DFT results

gas-phase oxidative addition Rh(C2H4)Cp + SiH4 → RhH(C2H4)(SiH3)Cp by ωB97X-D3(BJ) => S(products) − S(reactants) at 298 K and 1 bar -146.6 J/(mol K), zero-point vibrational energy contribution to the heat of reaction 12.8 kJ mol⁻¹
bare (111) face of copper, reaction [C2H5S]* + Hf(NMe2)4 → NMe2* + [C2H5S]Hf(NMe2)3 (Hf(NMe2)4 = tetrakis(dimethylamido)hafnium) at a full inhibitor layer of ethanethiol (bound by EtSH → C2H5S* + ½ H2; 6.1 per nm²), in-plane cell area 1.48 nm² by rev-vdW-DF2//r2SCAN+rVV10 (remark: not checked against measurements; a surface atom is drawn up, over an unknown barrier) => reaction energy from the separated reactants to the adsorbed products 1.45 eV, energy of the separated products relative to the separated reactants 1.59 eV
MoO2Cl2 adsorbed on bare Ir(111), coverage 0.98 per nm², reacted: split into MoO2Cl (on Ir) and Cl (on Ir), 1 Mo-Cl bond opened by r2SCAN+rVV10 (remark: this method missed its lab check; other products may be lower) => reactive chemisorption energy, gas-phase reference (negative = exothermic) -2.65 eV
substitutional nitrogen (N_O) near the interface in an amorphous HfO2-on-InGaZn4O7 stack, both layers amorphous, a-InGaZn4O7 side of interface 1, d = 0.5 Å by DFT-HSE06 (remark: one site in one model; shallow levels aren't counted; its depth differs with its charge) => stable charge state at the a-InGaZn4O7 VBM 2 e, stable charge state at the CBM of amorphous InGaZn4O7 -1 e
adsorbed CH3NC(CH3)NCH2 on Sc–Si-terminated ScSi(010) (lattice constants ordered c < a < b) by RPBE//rev-vdW-DF2 (remark: the same calculation in rev-vdW-DF2 missed its lab check on binding energies; the program warned about an electronic state) => harmonic free energy of adsorption at 10 Pa and 200 °C -0.75 eV, harmonic free energy of adsorption at 10 Pa and 300 °C -0.46 eV, harmonic free energy of adsorption at 10 Pa and 400 °C -0.16 eV
B2 AuMg, relaxed using the r2SCAN functional by r2SCAN + Boltzmann transport with a constant mean free path (remark: this method missed its lab check) => ordinary RH (295 K, B → 0) -0.370 ×10⁻¹⁰ m³/C
gaseous BClI2⁺, doublet, rearranged, cation of: chlorodiiodoborane by ωB97X-D3(BJ) => B Hirshfeld charge 0.12 e, Cl Hirshfeld charge 0.11 e, Hirshfeld atomic charge of each I 0.38 e, B Hirshfeld spin population 0.02, Cl Hirshfeld spin population -0.01, Hirshfeld spin population per I atom 0.49
monoclinic HfO2(-111) hydroxylated to 2.3 bridged and 2.3 terminal OH groups/nm², surface O atom (bonded to Hf, and to Hf of the adsorbate; 0.3 Å above the adsorbate-free surface's top heavy atom; one of 2 alike) beside the adsorbed product of the step O-H* + (O)2Hf(NMe2)2* → (O)3Hf(NMe2)* + HNMe2 (earlier: Hf(NMe2)4 binds at O-H and loses NMe2 as HNMe2, then the grafted group loses NMe2 as HNMe2 to another O-H), θ = 0.76 nm⁻² by HSE06 ΔSCF on r2SCAN+rVV10 geometries (remark: its lab check passed, but had no case like this; the product may have lower forms) => O 1s binding energy (referenced to the vacuum level of the adsorbate-free surface, calibrated to one measured line) 534.31 eV, O 1s relative binding energy (substrate line set to zero) -0.88 eV
amorphous oxide of Ga and Zn in the atomic ratio 1:1, O atom (neighbours Ga at 1.83 Å (which has 4 O), Zn at 2.07 Å (4 O), Zn at 2.07 Å (4 O), Zn at 2.08 Å (3 O); 3.25 Å from the defect) at an O vacancy (charge +1; the missing O was bonded to 2 Ga and 1 Zn; nearest metals Ga at 1.5 Å, Ga at 2.0 Å, Zn at 2.1 Å, Ga at 3.3 Å and Ga at 3.4 Å) by DFT-r2SCAN (remark: a learned potential made the glass; this form is never the stable one in HSE06) => atomic s spin population ρs in the PAW sphere 0.004 electrons, p-electron spin moment of the atom within its PAW sphere 0.052 electrons
isolated neutral Sc–Zr atom pair, lowest-energy state found, separate α and β spatial orbitals by scalar-relativistic r2SCAN => Nα − Nβ at R = 1.2 Å 3, Nα − Nβ at R = 1.3 Å 3, Nα − Nβ at R = 1.4 Å 3, Nα − Nβ at R = 1.5 Å 1, Nα − Nβ at R = 1.6 Å 1, Nα − Nβ at R = 1.8 Å 1
single Sr adatom on a free-standing pristine hexagonal SiO2 bilayer by RPBE on r2SCAN+rVV10 geometries (remark: the same calculation in r2SCAN+rVV10 missed its lab check) => adsorption energy at the most stable site, relative to the isolated atom (positive = bound) -0.57 eV, energy at the penetration transition state, referenced to the free atom 2.62 eV
one Mo atom on unsupported 1H-MoS2 monolayer at 2% biaxial tensile strain with a closest pair of S vacancies split between the two faces by r2SCAN+rVV10 (remark: this method missed its lab check) => adsorption energy at the most stable site, relative to the isolated atom (positive = bound) 4.06 eV, energy at the penetration transition state, referenced to the free atom -2.13 eV, energy at the most stable site relative to bulk Mo 1.93 eV, transition-state energy for passing through the sheet, relative to bulk Mo 3.86 eV, energy at the most stable site relative to an adatom on the pristine sheet -2.65 eV, energy relative to an adatom on the pristine sheet at the transition state for passing through -0.72 eV